DFT results

Interstitial H (charge 0; as H on metal; nearest metals Zn at 1.7 Å, Ga at 2.2 Å, Ga at 2.7 Å, In at 2.9 Å and Zn at 3.2 Å) in InGaZnO4 (amorphous, quench rate = 3 K/ps) was studied in r2SCAN (remark: not checked against measurements; a learned potential made the glass; this form is never the stable one in HSE06), where its standard deviation of the whole ESR pattern from In, Ga and H hyperfine splittings equals 15.5 mT, its standard deviation of the whole ESR pattern from In, Ga and H hyperfine splittings (without the nucleus that adds most) equals 5.8 mT and its participation ratio of the spin (as a share of a cell of about 170 atoms) equals 0.035.